Task: estimate the r2SCAN+rVV10 result for the reaction Cl* + H* → HCl(g) (recombinative desorption) at neighbouring atoms of two dimers in one row (Ge-Cl and Ge-H) on otherwise clean Ge0.875Sn0.125(001)(2×1) of an unrelaxed epilayer lattice-locked to germanium, −1.9% biaxial strain (slab model with a 2.56 nm² lateral cell) (remark: one random arrangement of the alloy; the saddle may be that of another motion).
Answer: d(Cl–H) at the TS (bond formed) 1.29 Å, R(Ge-H) in the transition-state geometry, bond broken 3.63 Å, R(Ge-Cl) in the transition-state geometry, bond broken 2.88 Å and lower-bound estimate of the transition structure's imaginary frequency 176 cm⁻¹